[r²SCAN shifted to the HSE06 gap] FrAuH3 (space group I4/mmm): ordinary refractive index at 589 nm = 2.14, refractive index n in the crystallographic c direction at λ = 589 nm = 2.01
[r²SCAN+U shifted to the HSE06 gap] Rb₃CrV₂O₈ (space group P3̄m1): ordinary refractive index at 589 nm = 1.98, refractive index n in the crystallographic c direction at λ = 589 nm = 1.97
[r²SCAN shifted to the HSE06 gap] NaTl(SeO4)2 (space group C2/m): 589 nm refractive index along an indicatrix axis inclined at 26° to a = 1.82, b-axis refractive index at 589 nm = 1.83, RI at 589 nm (25° from the c axis) = 1.87
[r²SCAN+rVV10 shifted to the HSE06 gap] BaAgAs (space group P6̄m2): ordinary refractive index at 589 nm = 4.46, refractive index n in the crystallographic c direction at λ = 589 nm = 3.64
[r²SCAN+rVV10 shifted to the HSE06 gap] CuH₈C₁₀O₄F₆ (space group P1̄): RI at 589 nm (35° from the c axis) = 1.47, RI at 589 nm (55° from the c axis) = 1.71, n (λ = 589 nm, E at 15° to b) = 1.80
[r²SCAN+rVV10 shifted to the HSE06 gap] BaNdAuSe₂S (space group Cmcm): real part of the refractive index for E ∥ a at 589 nm = 3.01, b-axis refractive index at 589 nm = 2.92, refractive index n in the crystallographic c direction at λ = 589 nm = 2.94
[r²SCAN+rVV10 shifted to the HSE06 gap] Ra₃Zr₂S₇ (space group I4/mmm): ordinary refractive index at 589 nm = 3.10, refractive index n in the crystallographic c direction at λ = 589 nm = 2.97
[r²SCAN shifted to the HSE06 gap] chalcopyrite ZnGeAs₂ (space group I4̄2d): ordinary refractive index at 589 nm = 4.37, refractive index n in the crystallographic c direction at λ = 589 nm = 4.56 [measured: refractive index = 3.5604 (at 11500 nm, in the basal plane, 300 K), refractive index = 3.5871 (at 11500 nm, along c, 300 K)]
[r²SCAN+rVV10 shifted to the HSE06 gap] ZrGeF₆ (space group P2/c): b-axis refractive index at 589 nm = 1.68, 589 nm refractive index along an indicatrix axis inclined at 8° to a = 1.70, refractive index approximately perpendicular to (001) at a wavelength of 589 nm = 1.74
[r²SCAN+rVV10 shifted to the HSE06 gap] K₂NaUTe₄ (space group P2/m): b-axis refractive index at 589 nm = 2.36, 589 nm refractive index along an indicatrix axis inclined at 53° to a = 2.40, RI at 589 nm (35° from the c axis) = 3.07
[r²SCAN shifted to the HSE06 gap+SOC] NaLi₂Bi₃S₆ (space group C2/m): RI at 589 nm (38° from the c axis) = 3.48, 589 nm refractive index along an indicatrix axis inclined at 51° to a = 4.04, b-axis refractive index at 589 nm = 4.10
[r²SCAN+U shifted to the HSE06 gap] Cu2FeScO4 (space group P-3m1): ordinary refractive index at 589 nm = 2.94, refractive index n in the crystallographic c direction at λ = 589 nm = 2.77
[r²SCAN+rVV10 shifted to the HSE06 gap] C7H7N5 (space group P21/c): real part of the refractive index for E ∥ a at 589 nm = 1.59, b-axis refractive index at 589 nm = 1.96, index of refraction at 589 nm for light polarized perpendicular to the ab-plane = 2.01
[r²SCAN+rVV10 shifted to the HSE06 gap] KPbScCl₆ (space group P3̄1c): ordinary refractive index at 589 nm = 1.86, refractive index n in the crystallographic c direction at λ = 589 nm = 1.78
[r²SCAN shifted to the HSE06 gap+SOC] AgBiS2 (space group R-3m): ordinary refractive index at 589 nm = 3.76, refractive index n in the crystallographic c direction at λ = 589 nm = 3.50
[r²SCAN shifted to the HSE06 gap] K2AmP4O12 (space group I-4): ordinary refractive index at 589 nm = 1.64, refractive index n in the crystallographic c direction at λ = 589 nm = 1.66
[r²SCAN+rVV10 shifted to the HSE06 gap] C₈H₁₅NO₆ (space group P2₁): RI at 589 nm (29° from the c axis) = 1.57, b-axis refractive index at 589 nm = 1.60, 589 nm refractive index along an indicatrix axis inclined at 18° to a = 1.63
[r²SCAN+rVV10 shifted to the HSE06 gap] C₁₀H₂₂N₄O₈ (space group P1): n (λ = 589 nm, E at 39° to b) = 1.52, RI at 589 nm (15° from the c axis) = 1.64, 589 nm refractive index along an indicatrix axis inclined at 32° to a = 1.78
[r²SCAN shifted to the HSE06 gap+SOC] CsPaH2F8 (space group P-3): ordinary refractive index at 589 nm = 1.45, refractive index n in the crystallographic c direction at λ = 589 nm = 1.48
[r²SCAN+rVV10 shifted to the HSE06 gap] Cs₂ThBr₂Cl₄ (space group C2/m): RI at 589 nm (25° from the c axis) = 1.76, b-axis refractive index at 589 nm = 1.78, 589 nm refractive index along an indicatrix axis inclined at 24° to a = 1.80
[r²SCAN+rVV10 shifted to the HSE06 gap] Cs3Sc3NpS8 (space group R-3m): ordinary refractive index at 589 nm = 2.28, refractive index n in the crystallographic c direction at λ = 589 nm = 2.13
[r²SCAN+rVV10 shifted to the HSE06 gap] C17H10N2O4 (space group P-1): n (λ = 589 nm, E at 17° to b) = 1.75, 589 nm refractive index along an indicatrix axis inclined at 17° to a = 1.79, RI at 589 nm (27° from the c axis) = 2.05
[r²SCAN shifted to the HSE06 gap] BaCaLaSbO₆ (space group P1̄): n (λ = 589 nm, E at 44° to b) = 1.93, RI at 589 nm (19° from the c axis) = 1.94, 589 nm refractive index along an indicatrix axis inclined at 40° to a = 1.96
[r²SCAN+rVV10 shifted to the HSE06 gap] C8H16N2O12Se2V2 (space group P-1): 589 nm refractive index along an indicatrix axis inclined at 41° to a = 1.67, n (λ = 589 nm, E at 42° to b) = 1.72, RI at 589 nm (42° from the c axis) = 1.83
[r²SCAN+rVV10 shifted to the HSE06 gap] Cs₂TlSb (space group Imm2): real part of the refractive index for E ∥ a at 589 nm = 2.95, b-axis refractive index at 589 nm = 2.05, refractive index n in the crystallographic c direction at λ = 589 nm = 2.75
[r²SCAN+rVV10 shifted to the HSE06 gap] C₁₈H₁₃BrSe (space group P1̄): 589 nm refractive index along an indicatrix axis inclined at 51° to a = 1.75, RI at 589 nm (24° from the c axis) = 2.14, n (λ = 589 nm, E at 35° to b) = 2.22
[r²SCAN shifted to the HSE06 gap] LiCuMg₂O₄ (space group C2/c): RI at 589 nm (56° from the c axis) = 1.97, 589 nm refractive index along an indicatrix axis inclined at 16° to a = 2.64, b-axis refractive index at 589 nm = 2.68
[r²SCAN shifted to the HSE06 gap] Y₂OS₂ (space group P2₁/c): 589 nm refractive index along an indicatrix axis inclined at 45° to a = 2.40, b-axis refractive index at 589 nm = 2.47, RI at 589 nm (36° from the c axis) = 2.47
[r²SCAN shifted to the HSE06 gap] CuAl₅Se₈ (space group P4̄2m): ordinary refractive index at 589 nm = 2.51, refractive index n in the crystallographic c direction at λ = 589 nm = 2.59
[r²SCAN shifted to the HSE06 gap] CsBeCrS₃ (space group Cmcm): real part of the refractive index for E ∥ a at 589 nm = 2.67, b-axis refractive index at 589 nm = 2.35, refractive index n in the crystallographic c direction at λ = 589 nm = 2.78
[r²SCAN+U shifted to the HSE06 gap] MnGaF₅ (space group C2/c): refractive index n in the crystallographic c direction at λ = 589 nm = 1.46, b-axis refractive index at 589 nm = 1.47, refractive index n at 589 nm for polarisation normal to (100) = 1.48
[r²SCAN+rVV10 shifted to the HSE06 gap] PtP2S6 (space group R3): ordinary refractive index at 589 nm = 4.06, refractive index n in the crystallographic c direction at λ = 589 nm = 3.22